Calculated properties

[HSE06] CsPbI3 (cesium lead iodide) in I4/mcm: calculated smallest direct gap = 2.070 eV